When Al5As3In2N4 (Cm) is calculated with r²SCAN, the cell volume per atom is 16.1 Å³ per atom.
We ran PBEsol on Be3ZnSeTe3 (Pm) (-2% biaxial strain in the (100) plane) (remark: without LO-TO splitting) and found that its highest phonon wavenumber at q = 0 (without LO–TO splitting) is 541 cm⁻¹.
We ran PBEsol on Li2PbF6 (lithium hexafluoroplumbate(IV)) (P-31m) and found that its bulk modulus is 57 GPa.
When intermetallic Cs4Cu3Ag (Pmm2) is calculated with AM05, the cell volume per atom is 37.8 Å³ per atom.
When SeSnTe3Zn2 (Cm) is calculated with r²SCAN, the ρ is 5.509 g cm⁻³, the average nearest-neighbor distance is 2.578 Å, the cell parameter a is 8.574 Å, the lattice constant b is 8.441 Å, the unit cell dimension c is 5.926 Å and the conventional unit-cell parameter β is 91.37 °.
When ZrGeO4 (zirconium orthogermanate) (I4_1/a) ((001) biaxial strain, ε_∥ = +1.5%, ε_⊥ = 0) is calculated with DSH, the theoretical E_g is 6.78 eV.
When SrYAgSSe2 (Cmcm) (on the lattice of BaYAgSSe2) is calculated with HSE06, the theoretical smallest direct gap is 2.727 eV.
When intermetallic Ca3ZnAl3Cd2 (P-62m) is calculated with r²SCAN+D3(BJ) (remark: doubtful: it includes the strain energy of another functional's geometry), the formation enthalpy is -0.30 eV atom⁻¹.
When Ba3SrTa2S9 (P-3m1) is calculated with DD-r²SCANH, the theoretical E_g is 1.72 eV.
We ran r²SCAN on orthorhombic caesium lead bromide (uniaxially strained by +1.6% along [001], zero transverse strain) and found that its lowest zone-center optical phonon frequency (negative if imaginary) is 18.15 cm⁻¹, its relative permittivity ε_r (electronic contribution, averaged over directions) is 3.586 and its long-wavelength index of refraction (isotropic average) is 1.894.
We ran HSE06 on TiSnS2Te2 (C2) and found that its CBM effective mass is 1.14 mₑ.
When β-zirconium monosilicide is calculated with LDA, the average DOS within approximately ±0.2 eV of the Fermi level is 0.272 states/eV per atom and the mean magnitude of the group velocity on the Fermi surface is 5.092 10⁵ m/s.
When intermetallic Hf3Ti2In (Cmmm) is calculated with r²SCAN+D3(BJ), the formation enthalpy is -0.09 eV atom⁻¹.
When intermetallic HfRhPdZn (I-4m2) is calculated with HSE06, the average DOS within approximately ±0.2 eV of the Fermi level is 0.257 states/eV per atom, the mean magnitude of the group velocity on the Fermi surface is 7.854 10⁵ m/s, the G_Hill is 68.06 GPa, the E_VRH is 181.1 GPa, the elastic constant C11 is 223.6 GPa and the elastic constant C12 is 148.5 GPa.
When CdZn2Te3 (cadmium zinc telluride) (C222_1) is calculated with LDA (remark: doubtful: it includes the strain energy of another functional's geometry), the formation enthalpy is -0.21 eV atom⁻¹.
We ran HSE06 on In2Li2Se3Te (C2) and found that its lowest zone-center optical phonon frequency (negative if imaginary) is 60.06 cm⁻¹.
We ran r²SCAN+D3(BJ) on SF6 (sulfur(VI) fluoride) (Im-3m) (pressure: 8 GPa) (remark: without LO-TO splitting) and found that its highest phonon wavenumber at q = 0 (without LO–TO splitting) is 907 cm⁻¹.
When intermetallic BaGa2Sn3 (P6/mmm) is calculated with PBEsol (remark: without LO-TO splitting), the highest phonon wavenumber at q = 0 (without LO–TO splitting) is 151 cm⁻¹.
When Ba2Mn4PbGe3 (barium manganese lead germanide) (Amm2) is calculated with r²SCAN (remark: doubtful: it relaxed to a cell whose proportions differ from the given one's by over 8%), the total magnetic moment per atom is 1.60 Bohr magnetons per atom.
We ran PBEsol on CGaOY (R-3m) and found that its theoretical E_g is 0.88 eV.
We ran r²SCAN+D4 on Ca2MgTe3 (P-3m1) and found that its cell volume per atom is 30.0 Å³ per atom.
We ran HISS on CdPt2In (Pmm2) and found that its average DOS within approximately ±0.2 eV of the Fermi level is 0.228 states/eV per atom and its mean magnitude of the group velocity on the Fermi surface is 13.28 10⁵ m/s.
When AsMg2PSr (P3m1) is calculated with M08-HX, the theoretical E_g is 3.90 eV.
When La2Ni3Ge (lanthanum nickel germanide) (P-6m2) is calculated with MACE-MPA-0 (machine-learned potential), the lowest zone-center optical phonon frequency (negative if imaginary) is 71.01 cm⁻¹.
We ran r²SCAN on intermetallic HfZrIn (P6_3/mmc) and found that its theoretical E_g is 0.00 eV.
When Li2AlH5 (lithium aluminum hydride) (P4/mmm) is calculated with SevenNet-0 (machine-learned potential) (remark: doubtful: the cell is unstable against strain in DFT), the elastic constant C11 is 54.15 GPa, the elastic constant C12 is -9.46 GPa, the elastic constant C13 is 6.02 GPa, the elastic constant C33 is 78.20 GPa and the elastic constant C44 is -42.97 GPa.
When GeMg3O (Pm-3m) is calculated with HSE06, the bulk modulus is 86 GPa.
We ran r²SCAN on Ba3SeTe2 (Immm) and found that its highest zone-center phonon frequency of the computed cell is 120.0 cm⁻¹.
We ran PBEsol on As5Ba4P7 (P1) and found that its G_Hill is 21.26 GPa, its E_VRH is 54.06 GPa, its highest zone-center phonon frequency of the computed cell is 447.1 cm⁻¹, its formation energy referenced to the P21/c phases of BaP3 and BaAs3 is 18.90 meV atom⁻¹, its Voigt-Reuss-Hill Poisson ratio ν_VRH is 0.271 and its polycrystalline P-wave velocity is 3.834 km s⁻¹.
We ran LAK on La2RuAgC (lanthanum ruthenium silver carbide) (P4/mmm) and found that its cell volume per atom is 23.5 Å³ per atom.
When As2GaIn4P3 (R3m) (-1.5% [11-20] uniaxial strain) is calculated with r²SCAN+D3(BJ)-ATM+SOC, the theoretical smallest direct gap is 0.233 eV.
We ran AM05 on Co3N (P6322) (-1.5% biaxial strain in the (11-20) plane) and found that its average DOS within approximately ±0.2 eV of the Fermi level is 1.217 states/eV per atom, its spin polarization near the Fermi level is -40.76 % and its max. atomic spin moment m_s is 0.821 μ_B.